DFT results

Q: What does r²SCAN on HSE06 geometries give for F on O's site next to a vacancy of Mg in MgO in Fm-3m (charge +1, spin 1, about Cs symmetry, nucleus: Mg with 6 O at 2.00 to 2.24 Å, 4.8 Å from the atom with the most spin) (remark: HSE06, which gave the structure, may spread the hole too far; the isotropic part lacks core polarization)?
A: The isotropic part of the ²⁵Mg hyperfine tensor is 2.07 MHz and the ²⁵Mg axial hyperfine parameter b (A∥ = a + 2b) is -0.28 MHz.